Compound & Case & Functional & Remark & O 1s core-level shift relative to the same site in the perfect crystal [eV] & ΔEB(O 1s) relative to the perfect-crystal O site average [eV] \\
\hline
monoclinic O2Zr & Zr monovacancy paired with a Nb-for-Zr substitution (V_Zr–Nb_Zr), charge -3, atom: O with 1 Nb at 1.86 Å and 1 Zr at 2.03 Å, 1.9 Å from the defect & HSE06 ΔSCF on r2SCAN geometries & such values missed their lab check & -0.64 & -0.89 \\